First-principles data

- orthorhombic Na5YO4 (sodium yttrium oxide) in Pbca, no. 61, temperature: 300: Boltzmann equation in PET-MAD, on a structure that the potential relaxed and DFT didn't mean lattice thermal conductivity at 300 K by the Boltzmann equation in a learned potential 2.58 W/(m K), lattice thermal conductivity in its best direction at 300 K by the Boltzmann equation in a learned potential 2.66 W/(m K), lattice thermal conductivity in its worst direction at 300 K by the Boltzmann equation in a learned potential 2.49 W/(m K), ratio of the best direction's lattice thermal conductivity to the worst's at 300 K by the Boltzmann equation in a learned potential 1.07, mean lattice thermal conductivity with one isotope of each element at 300 K by the Boltzmann equation in a learned potential 2.58 W/(m K), mean width of the phonons, as a share of their frequency, at 300 K by the Boltzmann equation in a learned potential 3.29 %
- stannite ZnCu2SiTe4: strained cells' levels (r²SCAN, without spin-orbit coupling) electrons' deformation potential 4.0 eV
- tetragonal CdBeSi2As4 in I-4, no. 82: r²SCANh, of the electrons alone, at long wavelengths birefringence 0.042, refractive index 3.162
- orthorhombic Li5MoBr8 (lithium molybdenum bromide) in Cmmm, no. 65: r²SCAN+U bulk modulus 21 GPa
- monoclinic Cu2SiS3: derived from AMSET without the carriers' screening of phonons (r²SCAN's bands fitted to HSE06's, with spin-orbit coupling), and from the phonons' Boltzmann equation (r²SCAN) peak figure of merit with holes at 600 K for the lattice scaled from 300 K 0.447
- tetragonal Mg2GeSiN4 in I-42m, no. 121: r2SCAN meta-GGA formation energy -0.93 eV/atom
- monoclinic Sr3LaC2N4F5 in Cm, no. 8: HSE06+D3 net magnetic moment 0.00 μB/atom
- ZrWMo in Imma, (112) surface: r2SCAN meta-GGA surface energy 2.99 J/m2
- Tc2Si in Pnma: r²SCAN, from the Fermi surface mean plasma frequency 3.28 eV
- orthorhombic Sc2SbO in Pmmn, no. 59: r2SCAN meta-GGA density 5.24 g/cm³, energy above competing phases 45 meV/atom, cohesive energy 5.53 eV/atom, states at Fermi level 0.40 per eV per atom
- tetragonal Ba3In2O6 (barium indium oxide) in I4/mmm, no. 139, (101) facet: r²SCAN+rVV10 surface energy 0.93 J/m2
- Pb2TeBr2 in C2/m: HSEsol calculated least direct gap 2.17 eV, calculated band gap with spin-orbit coupling 1.39 eV, density 6.38 g/cm³, energy above competing phases 77 meV/atom
- tetragonal Ba2HfS4 (barium hafnium sulfide) in I4/mmm, no. 139: r2SCAN meta-GGA bulk modulus 61 GPa
- orthorhombic MgHgSe2 (magnesium mercury selenide) in Pmn2_1, no. 31: r²SCAN with independent particles and HSE06's gap, where absorption reaches 1 per μm (remark: by direct transitions alone, 0.13 eV above the indirect gap) photon energy at which absorption reaches 1 per μm 1.43 eV
- zinc-blende GaAs in F-43m: Boltzmann equation in r²SCAN ratio of the best direction's lattice thermal conductivity to the worst's at 300 K by the Boltzmann equation in r2SCAN 1.00, lattice thermal conductivity in its worst direction at 300 K by the Boltzmann equation in r2SCAN 44.30 W/(m K), mean width of the phonons, as a share of their frequency, in r2SCAN at 300 K 0.5 %, mean lattice thermal conductivity at 300 K by the Boltzmann equation in r2SCAN 44.30 W/(m K); vs expt.: thermal conductivity 0.46 W/(cm K) (300 K)
- Ti(CO3)2 in Pa-3: HSE06 hybrid DFT calculated least direct gap 3.86 eV, density 2.60 g/cm³, energy above competing phases 29 meV/atom
- rhombohedral Mg2NiWO6 (magnesium nickel tungsten oxide) in R3, no. 146: HSE06, on the structure from r²SCAN+U+rVV10 electronic permittivity 4.28
- monoclinic CaGd2Te4 (calcium gadolinium telluride) in P2/m, no. 10: r²SCAN+rVV10 (remark: the magnetic order is undecided) largest atomic moment 7.03 μB, magnetisation 0.00 T, lead of parallel spins over the best other order -1 meV per magnetic atom
- Sc3AuO in Imma, (110) surface: r²SCAN+rVV10 work function 4.17 eV
- monoclinic strontium aluminate: HSE06 hybrid DFT lattice thermal conductivity in its best direction at 300 K by the Boltzmann equation in HSE06 2.76 W/(m K)
- RuIr3O8 in Immm: r2SCAN meta-GGA shear modulus 108 GPa, Young's modulus 288 GPa
- tetragonal ZrNi4P2 (zirconium nickel phosphide) in P4_2/mnm, no. 136: linear response in r²SCAN electron-phonon coupling λ 0.43
- (100)-oriented orthorhombic Hf-Ta-Mo compound HfTa5Mo6 surface in Immm, no. 71: r²SCAN+rVV10 surface energy 3.04 J/m2
- TiV3O9 in C2/m: HSE06, on the structure from r²SCAN+U electronic permittivity 5.90